Relaxed structures from a DFT study of interstitial Ga near the interface of amorphous SiO2 on amorphous InGaZnO4 (model 2)

They can include metastable forms and reference structures, such as a clean host or a free molecule. Learned potentials proposed many of the starting structures, and made any amorphous part.

A periodic cell (Ga21In20O150Si35Zn20, charge +1), relaxed in HSE06:
246
Lattice="11 0 0 0 11 0 0 0 26.7144" pbc="T T T"
In 8.44 5.82 0.148
In 10.993 9.033 0.1
Zn 9.006 1.119 0.228
O 6.945 1.443 0.152
O 3.524 9.073 0.155
O 7.236 3.975 0.493
Zn 10.673 3.486 0.653
O 6.713 6.894 0.706
O 6.796 9.489 0.882
O 9.729 10.512 1.006
Zn 5.883 0.183 1.054
Ga 2.518 10.545 1.149
Zn 2.667 7.575 1.266
O 9.699 7.766 1.261
O 3.982 6.263 1.702
O 4.207 0.029 1.833
O 9.455 2.369 1.755
Zn 2.299 2.571 1.776
O 1.43 9.173 1.822
O 0.947 4.062 2.045
O 9.065 5.305 2.106
O 1.601 0.857 2.182
In 8.489 9.219 2.279
Zn 10.707 6.556 2.38
Zn 10.526 0.743 2.477
In 7.879 3.429 2.6
In 5.736 6.652 2.607
O 3.525 3.365 2.95
O 1.502 6.841 2.939
In 2.864 5.274 3.223
O 6.58 2.002 3.361
O 7.471 7.635 3.437
Ga 4.54 10.267 3.515
O 8.917 10.802 3.543
O 6.751 5.07 3.647
Ga 1.625 8.592 3.669
O 3.518 8.76 3.724
O 6.348 10.196 3.754
In 0.078 3.634 3.875
Ga 8.491 5.961 3.853
Zn 4.784 2.406 4.031
O 0.126 1.652 4.241
Zn 1.886 0.839 4.329
Ga 7.337 0.672 4.443
O 9.135 4.059 4.397
O 4.445 6.278 4.419
O 10.074 6.714 4.411
O 3.846 0.632 4.535
O 0.905 10.015 4.634
O 1.548 4.67 5.083
Zn 6.887 8.685 5.125
Zn 10.057 0.088 5.173
Ga 5.723 5.151 5.345
Ga 3.711 7.725 5.474
O 1.783 7.787 5.547
O 8.608 1.351 5.647
O 4.543 3.677 5.578
O 5.029 9.019 5.962
In 0.233 6.373 6.14
O 6.643 6.728 6.123
O 8.32 9.567 6.101
O 6.168 0.966 6.248
Ga 2.759 3.646 6.155
O 2.312 1.844 6.263
In 9.005 3.247 6.414
O 7.029 4.225 6.415
In 4.317 0.065 6.546
Ga 1.088 9.505 6.487
O 10.993 10.996 6.933
O 3.962 6.688 7.039
O 9.538 5.321 7.08
Zn 7.859 0.393 7.305
Zn 6.16 2.689 7.301
Ga 7.728 5.797 7.328
O 2.699 9.885 7.274
Ga 0.869 1.52 7.425
O 10.857 3.043 7.39
O 10.865 8.339 7.445
Zn 5.557 7.748 7.502
Ga 9.04 8.84 7.591
O 2.811 4.142 7.906
O 8.044 2.278 8.143
O 1.045 6.107 8.175
O 8.201 7.394 8.342
Ga 2.954 5.98 8.381
O 4.404 0.627 8.601
Zn 10.936 4.537 8.637
O 8.365 10.121 8.789
Zn 3.321 2.536 8.9
O 5.397 3.077 9.021
O 1.641 1.487 9.092
O 7.172 5.263 9.068
O 5.42 8.761 9.053
Ga 0.643 7.829 9.243
In 3.539 9.71 9.19
O 2.552 7.744 9.546
Ga 8.597 2.7 9.829
O 4.16 5.775 9.82
Ga 8.684 6.193 9.829
Ga 5.641 4.663 9.931
Zn 9.811 10.575 10.044
O 9.479 4.396 10.136
O 0.485 9.58 10.052
O 9.955 1.512 10.183
O 10.295 7.089 10.232
In 7.008 8.971 10.323
In 5.274 1.359 10.425
Ga 0.681 1.994 10.551
O 3.7 2.65 10.87
O 1.038 3.794 10.903
O 7.349 2.159 11.111
O 3.466 10.565 11.067
Ga 3.682 7.073 11.156
O 7.852 7.145 11.187
O 6.082 10.651 11.304
O 8.7 9.743 11.535
Ga 2.734 3.897 11.706
O 5.926 4.76 11.754
In 1.551 10.108 11.755
Zn 10.571 4.673 11.932
O 5.279 7.874 11.884
O 0.915 1.097 12.124
O 2.991 5.669 12.261
In 9.634 7.956 12.257
O 2.684 8.255 12.28
In 7.609 0.405 12.453
Zn 6.915 3.396 12.687
O 10.757 6.319 12.834
In 6.673 6.429 12.784
In 4.368 9.642 12.764
Zn 1.442 7.049 13.193
O 0.293 9.059 13.308
O 6.192 1.832 13.501
O 2.61 3.416 13.477
O 10.338 3.449 13.627
O 8.077 4.722 13.568
O 8.149 7.58 13.843
O 2.433 10.472 13.803
O 8.948 0.675 13.882
In 0.958 2.109 13.909
O 5.588 10.473 14.175
In 3.466 5.089 14.286
O 5.278 6.221 14.427
Si 1.127 9.849 14.49
Si 9.174 4.077 14.597
Si 5.617 0.979 14.761
O 0.159 0.061 15.005
O 2.173 6.509 15.089
O 4.171 1.533 15.243
Si 9.521 10.954 15.168
Si 8.167 8.088 15.377
O 8.994 9.457 15.376
O 8.315 3.006 15.462
O 4.031 8.234 15.631
Si 5.302 7.236 15.724
O 1.653 2.441 15.753
O 9.869 4.99 15.766
O 6.604 8.143 15.824
O 1.436 8.913 15.762
O 6.603 1.123 16.053
Si 3.18 2.407 16.144
Si 2.525 7.771 16.058
O 3.884 3.984 16.167
O 9.187 0.756 16.521
Si 7.986 1.827 16.506
O 8.851 7.193 16.515
O 5.093 6.218 16.968
Si 9.414 5.808 17.087
Si 4.663 4.739 17.431
O 2.553 7.512 17.637
O 3.205 1.958 17.684
O 5.936 3.896 17.862
O 8.277 5.03 17.935
O 7.959 2.387 18.021
O 10.575 6.159 18.159
O 0.796 0.776 18.413
Si 7.413 3.809 18.515
O 3.663 4.82 18.671
Si 2.061 1.766 18.795
Si 2.589 7.913 19.197
O 9.917 9.768 19.243
O 1.431 3.17 19.286
O 3.006 9.446 19.464
Si 10.895 0.049 19.555
Si 10.878 6.536 19.707
O 1.148 7.519 19.786
O 2.932 1.07 19.977
O 3.661 7.042 20.017
O 7.366 3.854 20.132
Si 3.806 5.453 20.155
O 9.95 1.128 20.334
O 9.713 7.418 20.431
O 0.145 5.139 20.509
Si 2.584 10.598 20.526
Si 9.326 8.985 20.573
O 0.988 10.517 20.641
Si 1.28 3.987 20.67
O 5.262 5.258 20.764
O 7.731 9.04 20.924
O 2.671 4.742 21.046
Si 6.498 4.442 21.351
Si 9.415 0.585 21.767
O 1.005 2.879 21.815
O 9.835 9.974 21.816
O 7.792 0.53 21.866
O 3.226 10.465 21.978
O 7.356 5.492 22.235
Si 7.275 10.002 22.174
O 5.883 3.275 22.279
O 5.686 9.828 22.287
O 10.048 1.51 22.925
Si 4.451 10.581 22.989
Si 0.468 2.251 23.19
O 4.965 1.064 23.344
O 9.629 4.945 23.403
Si 8.348 5.905 23.436
O 8.906 7.412 23.35
Si 5.312 2.596 23.61
O 7.862 9.711 23.67
O 1.373 1.204 24.048
O 3.919 3.254 24.179
O 0.465 3.459 24.254
O 0.909 5.999 24.309
Ga 5.544 5.878 24.445
Si 8.899 8.683 24.37
O 3.961 9.918 24.371
Si 10.775 4.866 24.522
O 6.447 2.856 24.755
O 7.548 5.724 24.843
O 3.159 7.396 24.801
O 10.314 9.176 24.877
Si 2.033 6.378 25.406
Si 3.966 8.688 25.39
O 5.542 8.214 25.465
Si 1.191 1.264 25.673
Si 3.441 3.492 25.708
O 8.127 8.178 25.738
O 2.784 4.966 25.859
O 10.172 4.894 26.044
O 10.771 1.82 26.205
O 2.352 2.373 26.268
O 1.537 10.814 26.285
Si 6.357 2.902 26.384
Si 6.741 8.264 26.55
O 1.306 7.133 26.622
O 4.751 3.192 26.654

A periodic cell (Ga41In40O300Si70Zn40, charge +3), relaxed in HSE06:
491
Lattice="11 11 0 -11 11 0 0 0 26.7144" pbc="T T T"
In -2.611 5.883 0.084
O -7.464 9.023 0.097
In -0.022 9.155 0.086
O 7.092 12.537 0.115
In 0.039 19.941 0.057
O 3.57 8.96 0.178
Zn -1.944 12.301 0.185
Zn 9.158 12.255 0.208
In -2.563 16.99 0.421
O -3.701 4.03 0.523
Zn -0.195 3.655 0.624
Zn -4.957 11.493 0.699
Zn -0.212 14.568 0.695
O -4.235 7.098 0.81
O 6.774 9.52 0.774
O -4.146 9.715 0.786
Zn 5.906 11.243 0.752
O -4.074 15.165 0.777
O 6.463 6.926 0.92
O 9.817 10.548 0.865
Ga -8.352 10.536 1.02
O -1.275 10.677 0.984
Ga 2.586 10.514 1.132
Zn 2.637 7.457 1.171
Zn 2.723 18.558 1.217
O -1.296 18.788 1.316
O -1.204 7.982 1.389
Ga -5.783 15.575 1.504
Zn 2.443 2.556 1.569
O -6.606 11.122 1.619
O 4.07 6.058 1.744
O 4.288 11.145 1.669
O 4.004 17.237 1.707
O 1.476 20.229 1.746
O -1.366 2.51 1.792
O 1.537 9.162 1.849
O -1.484 13.526 1.809
Zn 2.38 13.566 1.775
O 1.196 4.041 2.083
O -1.855 5.428 2.062
O -9.229 11.88 2.117
O 1.017 15.102 2.125
In 8.496 9.362 2.155
O 1.675 11.851 2.184
In -2.542 9.349 2.264
Zn -0.327 0.739 2.387
Zn -0.221 6.764 2.448
Zn -0.419 11.801 2.435
O -7.021 14.432 2.351
O -2.018 16.444 2.351
Zn -0.304 17.656 2.542
In -3.063 3.532 2.55
In -5.253 6.711 2.608
In -3.062 14.513 2.72
O 1.67 6.826 2.901
In 5.51 7.206 2.855
O 1.538 17.893 2.921
O 3.528 14.36 3.025
O -4.732 15.928 3.214
In 2.857 16.28 3.197
Ga -6.336 10.32 3.305
Ga 4.677 10.421 3.342
O -4.335 12.999 3.348
In 2.864 5.142 3.358
O 7.48 7.84 3.358
O 3.914 8.73 3.395
O 9.001 10.926 3.407
O 6.655 13.13 3.368
O -3.483 7.7 3.463
O -4.195 5.144 3.628
Ga 1.929 8.575 3.626
O -7.383 8.827 3.611
O -2.006 10.866 3.571
Ga 1.726 19.643 3.591
In 0.017 3.564 3.719
O -4.57 10.208 3.748
O 6.454 10.334 3.702
Ga -2.452 6.061 3.798
Zn -6.185 13.325 3.822
In 0.044 14.647 3.898
Zn 4.865 13.472 4.047
Ga -2.56 17.226 4.068
O 0.217 1.621 4.185
Zn -9.049 11.789 4.246
O 0.182 12.661 4.24
Zn 1.965 11.862 4.276
O -1.824 4.129 4.367
O -0.844 6.767 4.418
O -7.086 11.641 4.388
Ga -3.599 11.686 4.447
Ga 7.455 11.795 4.369
O 4.47 17.304 4.409
O 4.424 6.346 4.503
O 3.938 11.63 4.494
O -1.896 15.101 4.511
O -0.876 17.82 4.496
O 1.202 9.981 4.602
O 0.96 21.02 4.571
O 1.513 4.605 5.023
O -6.772 14.761 5.044
Zn -4.083 8.707 5.129
Zn 7.005 8.876 5.051
Zn 10.089 11.06 5.115
O 1.536 15.692 5.109
Ga -5.287 15.989 5.065
Zn -0.883 11.15 5.168
Ga 5.782 16.191 5.323
O -3.874 17.383 5.406
Ga -7.248 7.744 5.452
O 2.009 7.743 5.523
O 1.845 18.815 5.518
O 8.702 12.415 5.605
O 4.603 14.719 5.605
Ga 3.866 7.669 5.733
O -2.358 12.367 5.691
O -5.95 9.031 5.957
O 5.224 8.955 5.986
O 8.494 9.68 5.95
Ga 2.702 3.576 6.114
In 0.296 6.359 6.122
O -4.324 6.755 6.134
O -2.635 9.581 6.107
Ga 2.802 14.68 6.135
O -4.818 11.954 6.239
O 6.245 12.001 6.245
O 2.394 12.86 6.239
In 0.269 17.356 6.174
O -8.606 12.761 6.256
In -1.904 3.298 6.391
O -3.896 4.255 6.382
Ga 1.213 9.499 6.43
O -4.232 15.146 6.394
Ga 1.114 20.479 6.424
In -6.687 11.071 6.467
In 4.406 11.099 6.523
In -1.962 14.245 6.492
O -10.971 10.971 6.885
O 0.107 10.979 6.855
O 3.981 17.7 7.023
O -1.388 5.33 7.093
O -1.519 16.293 7.147
Ga -3.334 16.748 7.131
O 4.318 6.684 7.22
O 2.849 9.812 7.213
O -8.291 9.904 7.24
O -0.018 3.061 7.342
Ga -3.216 5.814 7.31
Zn -3.118 11.337 7.288
Zn 7.959 11.454 7.276
Zn 6.228 13.736 7.282
Ga 0.907 1.472 7.399
O -0.025 8.323 7.384
Ga 0.94 12.523 7.384
Zn -4.79 13.574 7.41
O -0.089 14.035 7.43
O -0.158 19.312 7.375
Zn -5.422 7.75 7.492
Ga -1.994 19.836 7.485
Ga -1.871 8.832 7.566
Zn 5.823 7.929 7.665
O 3.022 4.126 7.808
O -3.248 18.517 7.835
O 2.813 15.158 7.899
O 1.184 6.068 8.113
O 8.119 13.323 8.114
O -2.925 13.265 8.164
O 1.046 17.088 8.185
O -2.71 7.394 8.319
Ga 3.089 5.955 8.387
Ga 2.973 17.008 8.365
O -6.561 11.633 8.563
O 4.419 11.668 8.583
Zn 0.008 4.53 8.653
O 8.393 10.107 8.696
O -2.574 10.097 8.777
Zn 3.366 13.542 8.847
Zn 0.087 15.452 8.762
Zn -7.641 13.503 8.871
O -3.792 5.291 9.044
O -5.551 8.753 9.048
O 5.446 14.1 9.004
O -3.846 16.311 8.953
In -7.43 9.708 9.141
O 1.703 12.428 9.053
O -9.333 12.47 9.068
O -5.537 14.029 9.105
Ga 0.72 7.804 9.221
O 5.366 8.881 9.193
In 3.492 9.792 9.211
Ga 0.605 18.826 9.178
O 2.611 7.739 9.542
O 2.531 18.754 9.495
Ga -2.373 2.703 9.823
Ga -2.261 6.191 9.806
O 4.194 16.802 9.788
Ga -2.374 17.036 9.827
O 4.171 5.722 9.892
Ga -2.384 13.615 9.872
Ga -5.316 15.651 9.925
Ga 5.68 15.692 9.905
O -0.948 18.184 9.921
O 0.545 9.568 10.016
Zn 9.768 10.552 9.996
O -1.026 1.491 10.147
O -1.49 4.391 10.123
Zn -1.154 10.537 10.055
O -0.987 12.467 10.136
O 0.423 20.517 10.089
O -0.628 7.054 10.19
O -1.562 15.33 10.196
In -3.958 8.952 10.313
In 5.297 12.4 10.414
Ga 0.699 1.99 10.519
In 6.881 8.95 10.519
In -5.775 12.308 10.473
Ga 0.739 12.945 10.505
O 1.049 3.808 10.834
O 3.693 13.67 10.819
O 1.024 14.791 10.773
O -7.337 13.632 10.851
O -7.513 10.577 11.023
O 3.437 10.602 11.095
O 7.37 13.17 11.103
O -3.18 18.077 11.147
Ga 3.713 18.075 11.13
O -3.1 7.131 11.168
Ga 3.703 7.092 11.178
O -3.616 13.09 11.151
O -4.913 10.609 11.313
O 6.032 10.717 11.39
O -2.274 9.726 11.535
O 8.629 9.741 11.517
Ga 2.719 14.919 11.638
Ga 2.737 3.92 11.676
In -9.436 10.11 11.717
O -4.99 15.737 11.728
O 5.947 15.766 11.728
In 1.539 10.093 11.77
Zn -0.408 4.671 11.921
O -5.692 7.864 11.866
O 5.317 7.902 11.925
Zn -0.461 15.578 11.952
O 0.918 1.095 12.092
O 0.92 12.098 12.107
O 2.996 16.673 12.213
In -1.382 18.969 12.153
O 2.712 19.267 12.224
O 3.002 5.682 12.277
In -1.351 7.941 12.265
O 2.712 8.27 12.303
In -3.413 11.356 12.495
In 7.596 11.448 12.487
O -0.19 17.35 12.536
In -6.627 9.627 12.744
Zn -4.056 14.356 12.692
Zn 6.928 14.416 12.688
O -0.212 6.322 12.815
In -4.312 6.425 12.773
In 4.348 9.697 12.81
In -4.299 17.384 12.816
Zn 1.45 18.053 13.121
Zn 1.47 7.045 13.215
O 0.31 9.058 13.316
O 0.286 20.033 13.256
O 2.579 3.412 13.437
O 2.569 14.426 13.402
O -4.853 12.829 13.5
O 6.191 12.873 13.525
O -0.657 3.473 13.61
O -2.918 4.736 13.571
O -0.637 14.449 13.635
O -2.897 15.701 13.564
O -2.85 7.582 13.821
O -8.583 10.451 13.764
O 2.427 10.502 13.819
O -2.796 18.554 13.804
In 0.938 2.098 13.88
O -2.036 11.671 13.873
O 8.976 11.698 13.867
In 0.986 13.079 13.907
O -5.425 10.473 14.161
O 5.589 10.51 14.213
In 3.431 5.052 14.309
In 3.459 16.062 14.253
O -5.738 6.204 14.4
O 5.269 6.164 14.41
Si 1.107 20.828 14.448
Si 1.134 9.851 14.509
Si -1.811 4.1 14.601
Si -1.82 15.049 14.611
Si -5.417 11.975 14.767
Si 5.618 12.019 14.791
O -10.849 11.039 14.979
O 0.159 11.058 15.015
O 2.131 17.489 14.988
O 2.171 6.502 15.111
Si -1.481 10.946 15.168
Si 9.514 10.959 15.163
O -2.012 9.449 15.347
O 8.961 9.468 15.339
O -6.863 12.512 15.268
O 4.165 12.562 15.265
Si -2.812 19.068 15.343
Si -2.862 8.093 15.357
O -2.69 13.965 15.436
O -2.647 3.016 15.469
O -7.013 8.2 15.591
O 4.047 8.208 15.602
O 1.614 2.433 15.723
Si -5.721 7.228 15.694
Si 5.302 7.189 15.701
O 1.66 13.474 15.74
O 1.401 19.881 15.712
O -1.122 5.031 15.757
O 6.618 8.078 15.764
O -4.436 8.166 15.755
O 1.457 8.912 15.768
O -1.146 15.963 15.784
O -4.413 12.106 16.044
Si 2.477 18.727 15.995
Si 2.544 7.768 16.074
O 6.608 12.169 16.073
O 3.821 3.958 16.188
Si -7.875 13.376 16.164
Si 3.175 13.434 16.175
O 3.878 15.007 16.164
O -2.217 7.196 16.506
O -1.83 11.733 16.522
O 9.181 11.755 16.517
Si -3.029 12.803 16.5
Si 8.002 12.854 16.527
O -2.114 18.193 16.487
O 5.079 6.181 16.947
O -5.898 6.231 16.953
Si -1.598 5.838 17.086
Si -1.63 16.79 17.097
Si 4.624 4.716 17.439
Si 4.667 15.757 17.435
O 2.469 18.406 17.558
O 2.596 7.548 17.654
O -7.899 12.91 17.694
O 3.187 12.997 17.713
O -5.12 14.832 17.834
O -2.711 5.037 17.932
O 5.943 14.911 17.851
O -2.824 16.035 17.885
O -3.048 13.384 18.002
O 7.974 13.413 18.041
O -0.447 6.244 18.146
O -0.507 17.098 18.213
O 0.647 0.818 18.461
Si -3.588 3.836 18.536
O 0.805 11.814 18.47
Si -3.642 14.789 18.491
O 3.65 4.83 18.69
O 3.658 15.838 18.664
Si -9.045 12.764 18.817
Si 2.076 12.791 18.857
Si 2.515 18.891 19.099
Si 2.6 7.941 19.223
O 1.387 3.204 19.268
O -8.137 9.456 19.255
O -1.094 9.848 19.303
O -1.206 20.759 19.285
O 1.448 14.184 19.372
O 3.038 9.463 19.512
Si 10.779 11.038 19.597
Si -0.086 11.096 19.628
Si -0.147 6.608 19.703
Si -0.168 17.508 19.745
O 1.098 18.496 19.739
O 1.139 7.572 19.773
O 3.629 18.096 19.938
O 3.65 7.046 20.043
O -8.187 12.04 19.992
O 2.966 12.082 20.013
O -3.643 3.918 20.143
O -3.702 14.814 20.101
Si 3.802 16.514 20.137
Si 3.786 5.459 20.182
O -1.3 7.49 20.442
Si -8.505 10.521 20.429
O 9.846 12.07 20.45
O -0.989 12.191 20.434
O 0.113 5.199 20.48
O -1.316 18.393 20.492
Si 1.227 4.032 20.646
Si -1.683 9.052 20.63
O -10.096 10.449 20.612
Si 2.615 10.614 20.578
O 0.125 16.139 20.573
Si -1.722 19.954 20.63
O 1.018 10.534 20.686
Si 1.299 15.028 20.74
O 5.263 16.334 20.718
O 5.243 5.25 20.798
O 2.627 4.755 21.046
O 7.691 8.983 21.019
O -3.272 9.138 20.987
O 2.675 15.826 21.057
Si -4.677 15.195 21.323
Si -4.52 4.525 21.363
O 0.898 2.918 21.769
O -7.806 10.199 21.816
O 9.826 9.892 21.892
O -1.14 10.016 21.88
Si 9.402 11.502 21.907
Si -1.533 11.634 21.861
O -5.482 13.933 21.923
O 1.058 13.96 21.929
O 3.248 10.49 22.037
O -3.154 11.614 21.963
Si -3.718 10.095 22.247
O 7.8 11.405 22.153
O 5.854 14.321 22.238
O -3.708 5.561 22.267
Si 7.263 9.864 22.332
O -5.307 10.009 22.329
O 5.672 9.808 22.447
O -3.86 15.87 22.526
Si -6.706 10.503 22.929
O -0.927 1.461 23.019
O -0.886 12.544 23.027
Si 4.454 10.649 23.07
Si 0.445 2.316 23.178
O -6.57 12.048 23.345
Si 0.524 13.303 23.288
O -1.494 4.957 23.427
O -2.148 7.423 23.405
O 4.964 12.142 23.365
Si -5.977 13.523 23.394
Si -2.794 5.932 23.538
Si 5.345 13.681 23.602
O -1.46 15.671 23.589
O -3.14 9.757 23.732
Si -2.942 16.272 23.748
O -2.633 17.851 23.709
O 7.851 9.361 23.77
O -9.561 12.324 24.003
O -7.2 14.475 23.953
O 1.45 12.241 24.107
O 0.441 3.547 24.217
O 0.79 6.117 24.192
O 3.981 14.365 24.208
O -7.177 9.75 24.259
Si -2.093 8.706 24.389
O 0.53 14.471 24.409
O 0.863 16.978 24.354
Si -0.297 4.941 24.475
O 3.976 10.05 24.495
O -4.792 13.7 24.467
Si -2.272 19.224 24.489
Si -0.257 15.844 24.642
O 3.061 7.53 24.653
O 6.509 13.897 24.726
O 3.255 18.245 24.825
O -3.496 5.726 24.95
O -0.666 9.226 24.854
O -0.8 19.615 24.909
O -3.555 15.742 25.217
Si 1.924 6.537 25.25
Si -6.979 8.59 25.336
Si 3.956 8.692 25.349
O 5.502 8.171 25.417
O -5.382 8.357 25.445
Si 2.052 17.331 25.407
Si 3.439 3.751 25.486
Si 1.342 1.38 25.624
O 2.682 5.141 25.74
Si 1.291 12.292 25.729
Si 3.519 14.525 25.742
O -2.791 8.23 25.813
Si -4.424 14.377 25.938
O 2.732 15.919 25.944
O -3 18.811 25.937
O -0.776 4.984 26.046
O -9.319 10.921 26.196
O -8.453 13.506 26.164
O -0.869 15.973 26.173
O -0.038 1.942 26.261
O 1.577 10.805 26.303
O -0.092 12.881 26.324
O 2.495 13.338 26.324
Si 6.444 13.991 26.342
O -6.121 14.781 26.342
O 1.255 7.239 26.535
Si -4.224 8.392 26.54
Si 6.557 8.174 26.609
O -3.859 12.871 26.589
O 1.337 18.136 26.611
O 4.845 14.234 26.67
